Formula & System & Functional & Remark & log₁₀ of the reaction probability per gas-surface collision at 300 °C, without blocking by the layer \\
\hline
surface reaction NH$_3$_ads → NH$_2$_ads + H_ads on Mo(321) with 10.8 × 10¹⁴ cm⁻² of preadsorbed F & A = 1.11 nm² & harmonic transition-state theory on rev-vdW-DF2 & this method missed its lab check on clean surfaces' barriers; any barrier to entering the layer is left out & -4.9 \\
reaction Ru(CH2CHCH2)2(cod)* → Ru(CH2CHCH2)(CH2CCH2)(cod)* + H* on Ru(0001) precovered with 7.5 O per nm² & 1.59 nm² cell, cod: 1,5-cyclooctadiene & harmonic transition-state theory on RPBE//rev-vdW-DF2 & any barrier to entering the layer is left out; may be too fast, as any rise to the separated fragments isn't counted & -17.6 \\
surface reaction CH$_3$CH$_2$I_ads → CH$_3$CHI_ads + H_ads on Rh(111) with 6.0 × 10¹⁴ cm⁻² of preadsorbed Cl & A = 1.01 nm² & harmonic transition-state theory on r2SCAN+rVV10//rev-vdW-DF2 & the same calculation in rev-vdW-DF2 missed its lab check on clean surfaces' barriers; any barrier to entering the layer is left out; the slab's lower magnetic state isn't used & -1.4 \\